When tetragonal Pd5Au2In [I4/mmm] is calculated with DFT (r2SCAN), the Vzz(In) is -1.74 ×10²¹ V/m², the In-site field-gradient asymmetry parameter is 0.00, the magnitude of CQ(In) is 32.4 MHz and the position of the highest-frequency peak in the indium NQR spectrum is 5.41 MHz. When monoclinic FeW(PO4)2 [P2_1/m] is calculated with r2SCAN+U, the C44 is 36.3 GPa, the C55 is 38.5 GPa, the C66 is 31.8 GPa, the C15 is 1.7 GPa, the C25 is 9.2 GPa and the C35 is 10.6 GPa. We ran DFT (r2SCAN) on La3Mg2Zn [P4/mmm] and found that its λ at the reflectance dip is 540 nm and its dip reflectance is 58 %. When KSnBi [P63mc] is calculated with r2SCAN+rVV10, the electron effective mass is 0.14 m₀. We ran DFT (r2SCAN) on cubic Pd3Zn [Pm-3m] and found that its unscreened intraband plasma energy is 6.20 eV, its −ε1/ε2 at 633 nm is 0.46, its absorptance averaged over the solar spectrum in the opaque limit is 30 %, its VLT (10 nm film) is 25 % and its interband ε2 averaged over 800–2500 nm is 36. When trigonal BaTi(PO4)2 [P-3m1] is calculated with DFT (r2SCAN), the 2p-projected electron count per O site in the occupied bands is 5.0 and the VBM-referenced center of mass of the occupied O 2p partial DOS is -2.72 eV. When Ca3Au4Sb2 [C2/m] is calculated with DFT (r2SCAN), the ρλ along the worst axis is 372 ×10⁻¹⁶ Ω m². We ran DFT (r2SCAN) on double perovskite Sr2CeIrO6 and found that its 5d-projected electron count per Ce site in the occupied bands is 1.6, its centre of gravity of the occupied Ce 5d states with respect to the Fermi energy is -4.45 eV, its 4f-projected electron count per Ce site in the occupied bands is 1.0, its centre of gravity of the occupied Ce 4f states with respect to the Fermi energy is -2.58 eV, its 5d-projected electron count per Ir site in the occupied bands is 6.6 and its centre of gravity of the occupied Ir 5d states with respect to the Fermi energy is -3.71 eV. When Rb2LaBiTe4 [P2/m] is calculated with r2SCAN+rVV10, the density-of-states mass of conduction electrons is 0.52 m₀, the electron effective density of states (Nc) at 300 K is 9.4e+18 per cm³, the ΔE to next CB is 0.62 eV, the mh* is 0.88 m₀, the density of states effective mass of holes is 1.2 m₀ and the hole effective density of states (Nv) at 300 K is 3.3e+19 per cm³. We ran DFT (r2SCAN) on orthorhombic Mg3Zn3Al8 [Immm] (remark: metallic, and in good metals electrons carry most of the heat) and found that its Pugh's ratio B/G is 2.93, its longitudinal sound velocity is 5.47 km/s, its shear wave velocity is 2.65 km/s, its average sound speed v_avg is 2.98 km/s, its Debye temperature is 341 K and its minimum lattice thermal conductivity κ_min is 0.89 W/mK. When VFeBeGa [F-43m] is calculated with DFT (r2SCAN), the lightness in the CIE L*a*b* color space is 78, the CIELAB a* is -1, the color parameter b* is 1 and the chroma (C*ab) is 2. When orthorhombic LaScO2Se [Cmcm] is calculated with DFT (r2SCAN) (remark: elastically unstable), the C11 is 167 GPa, the C12 is 38.3 GPa, the C13 is 64.6 GPa, the C22 is 131 GPa, the C23 is 39.7 GPa and the C33 is 177 GPa. We ran DFT (r2SCAN) on NaBiWMoO8 [I-4] and found that its energy spacing of the two uppermost valence bands is 0.78 eV. When KCuHF6 [P1] is calculated with DFT (r2SCAN), the average net Bader charge per K atom is 0.93 e, the average net Bader charge per Cu atom is 1.83 e, the average net Bader charge per H atom is 0.74 e and the average net Bader charge per F atom is -0.58 e. When tetragonal V2Ga5 [P4/mbm] is calculated with DFT (r2SCAN), the bulk modulus B0 is 107 GPa. We ran DFT (r2SCAN) on tetragonal YZn4Ga3 [P4/mmm] and found that its ε′(633 nm) is 7.2 and its Im(ε) at 633 nm is 20.